Simulation summary

At the harmonic transition-state theory on RPBE//rev-vdW-DF2 level, CH3CH2CH2(a) → CH3CHCH2(a) + H(a) on the Ir(100) facet shows a log10 of the forward rate constant in s⁻¹ (200 °C) of 9.5, a log10 of the forward rate constant in s⁻¹ (300 °C) of 10.1, a log10 of the forward rate constant in s⁻¹ (400 °C) of 10.4 and a log10 of the backward rate constant in s⁻¹ (300 °C, per site at unit coverages) of 6.3. At the harmonic transition-state theory on RPBE//rev-vdW-DF2 level, loss of one H atom from adsorbed CHNH2 to the surface, forming CHNH* and H*, on Al-terminated NiAl(100) shows a log10 of the forward rate constant in s⁻¹ (200 °C) of 5.3, a log10 of the forward rate constant in s⁻¹ (300 °C) of 6.7, a log10 of the forward rate constant in s⁻¹ (400 °C) of 7.7 and a log10 of the backward rate constant in s⁻¹ (300 °C, per site at unit coverages) of -2.1. At the harmonic transition-state theory on RPBE//rev-vdW-DF2 level, the Ru(CH3)(CO)2* fragmentation step giving Ru(CH3)(CO)* + CO* on an Ru(0001) slab (remark: a ligand is bound by another atom than usual) shows a log10 of the forward rate constant in s⁻¹ (200 °C) of 11.8, a log10 of the forward rate constant in s⁻¹ (300 °C) of 12.0 and a log10 of the forward rate constant in s⁻¹ (400 °C) of 12.2. At the harmonic transition-state theory on r2SCAN+rVV10//rev-vdW-DF2 level, decomposition of CH4* to CH3* + H* on Al/Rh-terminated RhAl(110) preloaded with 7.9 CH3/nm² (slab cell with a surface area of 1.01 nm²) (remark: the same calculation in rev-vdW-DF2 missed its lab check on clean surfaces' barriers) shows a log10 of the forward rate constant in s⁻¹ (200 °C) of -7.9, a log10 of the forward rate constant in s⁻¹ (300 °C) of -4.9, a log10 of the forward rate constant in s⁻¹ (400 °C) of -2.7, a log10 of the backward rate constant in s⁻¹ (300 °C, per site at unit coverages) of 6.7 and a log10 of the reaction probability per collision from the gas (300 °C, if the layer doesn't block it) of -16.3. At the harmonic transition-state theory on RPBE//rev-vdW-DF2 level, the reaction Si2H6* → 2 SiH3* on Ni-terminated δ-Ni2Si(100) (axes b < a < c) precovered with 2.9 CH2CHCH2 per nm² (slab cell with a surface area of 1.05 nm²) (remark: the layer rearranges into a higher form than its reference, and a lower one may exist; it may split as it lands; only an estimate, as no saddle converged) shows a log10 of the forward rate constant in s⁻¹ (200 °C) of 4.9, a log10 of the forward rate constant in s⁻¹ (300 °C) of 6.4 and a log10 of the forward rate constant in s⁻¹ (400 °C) of 7.4. At the harmonic transition-state theory on optB88-vdW//rev-vdW-DF2 level, the dissociation Al(C2H5)2(acac)* → Al(C2H5)2* + acac* on the Al/Ru-terminated RuAl(110) surface (acac: acetylacetonate) (remark: the same calculation in rev-vdW-DF2 missed its lab check on barriers) shows a log10 of the forward rate constant in s⁻¹ (200 °C) of 6.5, a log10 of the forward rate constant in s⁻¹ (300 °C) of 7.7, a log10 of the forward rate constant in s⁻¹ (400 °C) of 8.6, a log10 of the backward rate constant in s⁻¹ (300 °C, per site at unit coverages) of 12.6 and a log10 of the reaction probability per collision from the gas (300 °C) of 0.0. According to harmonic transition-state theory on RPBE//rev-vdW-DF2, the elementary step Mo(CH2CHCHCH2)3* → Mo(CH2CHCHCH2)2(CH2CHCHCH)* + H* on NH-covered Mo(110) with 9.1 preadsorbed NH per nm² (slab cell with a surface area of 1.75 nm²) (remark: an adsorbed state may be short-lived; the layer has a lower arrangement that the search missed; the barrier may be too low, as DFT didn't follow the whole path; may be too fast, as any rise to the separated fragments isn't counted; the reactant is unbound in this method, so this means little) has a log10 of the forward rate constant in s⁻¹ (200 °C) of 0.9, a log10 of the forward rate constant in s⁻¹ (300 °C) of 3.0 and a log10 of the forward rate constant in s⁻¹ (400 °C) of 4.5. According to harmonic transition-state theory on RPBE//rev-vdW-DF2, the surface reaction RhH(PF3)4(ads) → RhH(PF3)3(ads) + PF3(ads) on CO-covered Rh(111) (5.7 CO per nm²) (slab cell with a surface area of 1.57 nm²) (remark: may be too fast, as any rise to the separated fragments isn't counted; the reactant is unbound in this method, so this means little) has a log10 of the forward rate constant in s⁻¹ (200 °C) of 12.1, a log10 of the forward rate constant in s⁻¹ (300 °C) of 12.2 and a log10 of the forward rate constant in s⁻¹ (400 °C) of 12.3. At the harmonic transition-state theory on optB88-vdW//rev-vdW-DF2 level, SiH3Cl* → SiH2Cl* + H* on Si-terminated PtSi(011) (b < a < c) with 17.7 Pt nm⁻² preadsorbed (slab cell with a surface area of 1.58 nm²) (remark: the same calculation in rev-vdW-DF2 missed its lab check on clean surfaces' barriers; an adsorbed state may be short-lived; it may split as it lands; the path may rise further; only an estimate, as no saddle converged; further bonds break past the saddle) shows a log10 of the forward rate constant in s⁻¹ (200 °C) of 12.4, a log10 of the forward rate constant in s⁻¹ (300 °C) of 12.3 and a log10 of the forward rate constant in s⁻¹ (400 °C) of 12.3. According to harmonic transition-state theory on rev-vdW-DF2, the step Ni(CH2CHCH2)* + H* ⟶ CH3CHCH2* + Ni* on the Ni(111) slab (remark: this method missed its lab check on barriers; the saddle is only one stage's, and another may be higher; DFT didn't follow the whole path) has a log10 of the forward rate constant in s⁻¹ (200 °C, per site at unit coverages) of 4.4, a log10 of the forward rate constant in s⁻¹ (300 °C, per site at unit coverages) of 5.8, a log10 of the forward rate constant in s⁻¹ (400 °C, per site at unit coverages) of 6.8 and a log10 of the backward rate constant in s⁻¹ (300 °C, per site at unit coverages) of 10.1. According to harmonic transition-state theory on r2SCAN+rVV10//rev-vdW-DF2, SiH3SiHSiH3* dissociation into SiH3SiH* + SiH3* on ScSi(010) with a mixed Sc/Si termination (c < a < b) (remark: the same calculation in rev-vdW-DF2 missed its lab check on barriers) has a log10 of the forward rate constant in s⁻¹ (200 °C) of 9.5, a log10 of the forward rate constant in s⁻¹ (300 °C) of 10.0, a log10 of the forward rate constant in s⁻¹ (400 °C) of 10.3 and a log10 of the backward rate constant in s⁻¹ (300 °C, per site at unit coverages) of 4.4. According to harmonic transition-state theory on rev-vdW-DF2, the decomposition of SiHI3* into SiHI2* and I* over Si/Ti-terminated TiSi2(131) in the C54 phase (lattice constants ordered a < b < c) (remark: this method missed its lab check on barriers; it probably has a faster way to split; further bonds break past the saddle) has a log10 of the forward rate constant in s⁻¹ (200 °C) of 12.4, a log10 of the forward rate constant in s⁻¹ (300 °C) of 12.4, a log10 of the forward rate constant in s⁻¹ (400 °C) of 12.5, a log10 of the backward rate constant in s⁻¹ (300 °C, per site at unit coverages) of 3.5 and a log10 of the reaction probability per collision from the gas (300 °C) of 0.0. According to harmonic transition-state theory on r2SCAN+rVV10//rev-vdW-DF2, the reaction Ni(iPr-amd)2* → Ni(CH3CH(CH3)NC(CH2)NCH(CH3)CH3)(iPr-amd)* + H* on Ni/Si-terminated NiSi(111) precovered with 1.3 N(CH3)2 per nm² (1.54 nm² cell, iPr-amd: N,N'-diisopropylacetamidinate) (remark: the same calculation in rev-vdW-DF2 missed its lab check on clean surfaces' barriers; the layer rearranges into a higher form than its reference, and a lower one may exist; may be too fast, as any rise to the separated fragments isn't counted) has a log10 of the forward rate constant in s⁻¹ (200 °C) of 1.6, a log10 of the forward rate constant in s⁻¹ (300 °C) of 3.5 and a log10 of the forward rate constant in s⁻¹ (400 °C) of 4.8. According to harmonic transition-state theory on rev-vdW-DF2, the reaction Co(iPr-dad)2* → Co(iPr-dad)* + iPr-dad* on Si-terminated CoSi2(111) precovered with 6.1 H per nm² (1.49 nm² cell, iPr-dad: 1,4-diisopropyl-1,4-diazabutadiene) (remark: this method missed its lab check on clean surfaces' barriers; a structure isn't fully relaxed; may be too fast, as any rise to the separated fragments isn't counted) has a log10 of the forward rate constant in s⁻¹ (200 °C) of -0.2, a log10 of the forward rate constant in s⁻¹ (300 °C) of 2.0 and a log10 of the forward rate constant in s⁻¹ (400 °C) of 3.5. According to harmonic transition-state theory on rev-vdW-DF2, surface Co(CH2CHCH2)(CO)3 splitting into Co(CO)3 and CH2CHCH2, all adsorbed, on Co/Si-terminated CoSi(100) precovered with 2.6 CH2CHCH2 per nm² (slab cell with a surface area of 1.56 nm²) (remark: this method missed its lab check on clean surfaces' barriers; may be too fast, as any rise to the separated fragments isn't counted) has a log10 of the forward rate constant in s⁻¹ (200 °C) of 1.7, a log10 of the forward rate constant in s⁻¹ (300 °C) of 3.9 and a log10 of the forward rate constant in s⁻¹ (400 °C) of 5.4. According to harmonic transition-state theory on r2SCAN+rVV10//rev-vdW-DF2, the reaction Al(C2H5)3* → Al(C2H5)2* + C2H5* on Al-terminated Al3Ta(110) precovered with 7.2 CH3 per nm² (1.4 nm² cell) (remark: the same calculation in rev-vdW-DF2 missed its lab check on clean surfaces' barriers; it may split as it lands; the layer has a lower arrangement that the search missed; only an estimate, as no saddle converged; may be too fast, as any rise to the separated fragments isn't counted) has a log10 of the forward rate constant in s⁻¹ (200 °C) of -7.5, a log10 of the forward rate constant in s⁻¹ (300 °C) of -4.4 and a log10 of the forward rate constant in s⁻¹ (400 °C) of -2.2. According to harmonic transition-state theory on optB88-vdW//rev-vdW-DF2, Mo(NH3)(CO)4* decomposition to Mo(NH2)(CO)4* + H* over Mo/N-terminated β-Mo2N(001) (remark: the same calculation in rev-vdW-DF2 missed its lab check on barriers) has a log10 of the forward rate constant in s⁻¹ (200 °C) of 2.0, a log10 of the forward rate constant in s⁻¹ (300 °C) of 3.8 and a log10 of the forward rate constant in s⁻¹ (400 °C) of 5.1. According to harmonic transition-state theory on r2SCAN+rVV10//rev-vdW-DF2, NbBr5* → NbBr4* + Br* on Nb-precovered, Si-terminated NbSi2(10-12) (16.9 Nb/nm²) (slab cell with a surface area of 1.53 nm²) (remark: the same calculation in rev-vdW-DF2 missed its lab check on clean surfaces' barriers; the surface itself rearranges; a bond is so stretched that an adsorbate may be little more than its pieces; the layer rearranges into a lower form than its reference; an adsorbed state may be short-lived; it may split as it lands; counts from the reactant's rearranged layer; the layer is metastable; only an estimate, as no saddle converged; may be too fast, as any rise to the separated fragments isn't counted) has a log10 of the forward rate constant in s⁻¹ (200 °C) of 13.0, a log10 of the forward rate constant in s⁻¹ (300 °C) of 13.1 and a log10 of the forward rate constant in s⁻¹ (400 °C) of 13.1. At the harmonic transition-state theory on RPBE//rev-vdW-DF2 level, the reaction Zr(MeCp)2* → Zr(cyclo[C(CH3)CHCCHCH])(MeCp)* + H* on Al-terminated D023-ZrAl3(110) (remark: the barrier may be too low, as DFT didn't follow the whole path) shows a log10 of the forward rate constant in s⁻¹ (200 °C) of 5.8, a log10 of the forward rate constant in s⁻¹ (300 °C) of 7.1 and a log10 of the forward rate constant in s⁻¹ (400 °C) of 8.1. According to harmonic transition-state theory on optB88-vdW//rev-vdW-DF2, the reaction Mo((CH3)3CN)2(N(CH3)2)2* → Mo((CH3)3CN)(N(CH3)2)2* + (CH3)3CN* on Si-terminated tetragonal MoSi2(112) precovered with 4.8 CH3 per nm² (slab cell with a surface area of 1.65 nm²) (remark: the same calculation in rev-vdW-DF2 missed its lab check on clean surfaces' barriers; the surface itself rearranges; the layer rearranges into a higher form than its reference, and a lower one may exist; getting through the layer probably has a higher barrier; no saddle, and the path may rise further; may be too fast, as any rise to the separated fragments isn't counted) has a log10 of the forward rate constant in s⁻¹ (200 °C) of -29.7, a log10 of the forward rate constant in s⁻¹ (300 °C) of -23.5, a log10 of the forward rate constant in s⁻¹ (400 °C) of -19.2 and a log10 of the reaction probability per collision from the gas (300 °C, if the layer doesn't block it) of -35.2. At the harmonic transition-state theory on optB88-vdW//rev-vdW-DF2 level, the surface reaction C5H5* → cyclo[CCHCHCHCH]* + H* on Ni2Al3(10-11) (Al termination) (remark: the same calculation in rev-vdW-DF2 missed its lab check on barriers; a much lower path may exist) shows a log10 of the forward rate constant in s⁻¹ (200 °C) of -2.4, a log10 of the forward rate constant in s⁻¹ (300 °C) of 0.3, a log10 of the forward rate constant in s⁻¹ (400 °C) of 2.3 and a log10 of the backward rate constant in s⁻¹ (300 °C, per site at unit coverages) of -1.4.